## orthorhombic CdAs2 [Pna21, orthorhombic]
SCAN results
remark: doubtful: it includes the strain energy of another functional's geometry
heat of formation: -0.11 eV/atom
experimental value: CdAs2 (I4122): formation enthalpy = -4.2 kcal/mol (298 K)

## monoclinic Be2Ge2P3As [C2, monoclinic], Ga_{Be} defect, 1 in 8
HSE06 results
remark: doubtful: it includes the strain energy of another functional's geometry
ΔE_sub: 1.23 eV

## monoclinic Mg3HfZr2N6 [C2/m, monoclinic]
PET-OMat-S (machine-learned potential) results
bulk modulus: 175 GPa

## MoCo8 [I4/mmm]
r²SCAN results
N(E) within ~0.2 eV of EF: 1.003 states/eV per atom
spin polarization around the Fermi energy: -15.23 %
highest spin magnetic moment among all atomic sites: 1.810 μB

## monoclinic W4Mo2C3 [Cm, monoclinic], (010) surface plane, 9.0 Å film
HSE06 results
remark: doubtful: it includes the strain energy of another functional's geometry
γ_surf: 3.42 J/m²

## tetragonal Nb2W [I4/mmm, tetragonal]
HSE06 results
remark: doubtful: it includes the strain energy of another functional's geometry
heat of formation: -0.03 eV/atom

## orthorhombic Sc2Se2Te [Immm, orthorhombic], (100) surface plane, 5.9 Å film
HSE06 results
IP: 5.11 eV

## monoclinic Mo9NiSi6 [C2, monoclinic], neutral V_{Mo} defect (15-fold site), 32-atom cell, from the pure elements
r²SCAN results
E_f: 2.02 eV

## tetragonal TiV2MoO10 [P4, tetragonal], neutral Vac_{V} defect, 28-atom cell, from the pure elements
HSE06 results
remark: doubtful: it includes the strain energy of another functional's geometry
E_f: 11.13 eV

## orthorhombic AlGa2N3 [Cmc21, orthorhombic], (100) surface plane, 9.5 Å film
MACE-MPA-0 (machine-learned potential) results
γ_surf: 1.60 J/m²

## Mg2BrI3 [Pm], sheet, 1 layer
HSE06+BSE results
lowest direct exciton binding energy: 1.157 eV
energy of the first bright exciton: 3.478 eV

## cubic Rh7Co [Fm-3m, cubic], Ni_{Co} defect, 1 in 4
r²SCAN+rVV10 results
remark: not the ground state
N(E) within ~0.4 eV of EF: 1.130 states/eV per atom
spin polarization around the Fermi energy: -6.92 %
total magnetic moment per cell: 15.39 μB
highest spin magnetic moment among all atomic sites: 2.338 μB